At the B3LYP-D4/C-PCM with 12 explicit outer waters level, [FeCl2(H2O)4]⁺ dissolved in water (octahedral structure, 2S + 1 = 6) shows a mean bond length ⟨Fe–Cl⟩ of 2.301 Å, a d_avg(Fe–OH₂) of 2.115 Å, a number of hydrogen bonds accepted from the solute by outer-shell water molecules of 7 and a number of hydrogen bonds accepted from outer-sphere water molecules of 3.